Formula	Symmetry	Case	Functional	Result
tetragonal La5PSe4	I4/mmm, tetragonal	neutral lanthanum vacancy (VLa) (next to 1 P and 5 Se), 30-atom cell	r²SCAN	DOS within ~0.4 eV of E_F 0.455 states/eV per atom
Ca2Pd3Zn	R-3m	neutral Zn vacancy, 24-atom cell	DFT-LDA	DOS within ~0.4 eV of E_F 0.377 states/eV per atom
monoclinic Ru2Mo5MnC4N4	Cm, monoclinic	middle pair	HSE	DOS within ~0.4 eV of E_F 0.310 states/eV per atom
orthorhombic AlZn2Rh3	Cmmm, orthorhombic	neutral zinc vacancy (VZn) (site 3 of 3), 36-atom cell	r²SCAN	DOS within ~0.4 eV of E_F 0.495 states/eV per atom
tetragonal Ga4Ni3PdLa2	P-4m2, tetragonal	neutral gallium vacancy (VGa) (site 2 of 3), 30-atom cell	r²SCAN	DOS within ~0.4 eV of E_F 0.744 states/eV per atom
tetragonal Ga2InTi5	I4/mcm, tetragonal	neutral gallium vacancy (VGa), 32-atom cell	AM05	DOS within ~0.4 eV of E_F 1.227 states/eV per atom
tetragonal IrO2	P42/mnm, tetragonal	-	DFT-LDA	DOS within ~0.4 eV of E_F 0.477 states/eV per atom
trirutile V2WO6	-	scandium-on-tungsten substitution (Sc_W), 1 in 4	HSE	DOS within ~0.4 eV of E_F 0.002 states/eV per atom; net magnetic moment of the simulation cell (spin only) 13 μB; highest spin moment of any atom 1.637 μB